We ran r²SCAN with HSE06 band edges on holmium on the tellurium site in alpha-TeO<sub>2</sub> (P4<sub>1</sub>2<sub>1</sub>2) (growth conditions giving the lowest defect formation energy) and found that its formation energy with Fermi level at valence band top (charge +2) is 0.20 eV. When Co2IrPd (R-3m) is calculated with r²SCAN + spin-orbit coupling, the orbital moments (spins along c, Ir) is 0.041 μB, the orbital moments (spins along a, Ir) is 0.098 μB and the orbital moments (spins along a, Pd) is 0.026 μB.